Calculated properties

[r2SCAN+rVV10] hexagonal CsS2Tm (space group P63/mmc, #194): theoretical density = 5.50 g/cm^3, energy relative to the most stable decomposition products = -97 meV/atom
[r2SCAN] tetragonal CuMgSi (space group P4/nmm, #129): theoretical density = 4.10 g/cm^3, energy relative to the most stable decomposition products = 38 meV/atom, atomization energy per atom = 3.58 eV/atom, electronic density of states at the Fermi level N(E_F) = 0.28 per eV per atom